DFT results

Within RPA@PBEsol//r2SCAN+rVV10, the reaction HBr(g) → HBr(surface, split or whole) on m-ZrO2(-111), initially bare, θ(HBr) = 3.0 nm⁻² (1.33 nm² supercell) (remark: not checked against measurements; a rebuilt layer, which a real surface needn't reach) is found to have a cumulative average reaction energy up to this coverage, starting from zero of -1.84 eV.